DFT results

crystal  space group  method  result
AlPtNd  Pnma, orthorhombic  r2SCAN  electric field gradient Vzz at Pt 32.5 ×10²¹ V/m²; asymmetry parameter of the electric field gradient at Pt 0.26; asymmetry parameter of the electric field gradient at Al 0.08
MgPtGa4  Cmcm  r2SCAN  electric field gradient Vzz at Pt 9.99 ×10²¹ V/m²; asymmetry parameter of the electric field gradient at Pt 0.90